corundum (Al2O3), O_i–Y_Al complex, charge +1, spin 1/2, about C1 symmetry, nucleus: O with 1 O at 1.32 Å, 2 Al at 1.90 to 2.09 Å and 1 Y at 2.44 Å, 1.32 Å from the atom with the most spin by HSE06 => p-orbital spin population in the atom's PAW sphere 0.240 electrons
monoclinic HfO2, W_Hf–Ba_Hf complex, charge +1, spin 1/2, about C1 symmetry, nucleus: O with 3 Hf at 2.05 to 2.12 Å, 2.65 Å from the atom with the most spin by HSE06 (remark: a lower, rearranged state exists) => p-orbital spin population in the atom's PAW sphere 0.020 electrons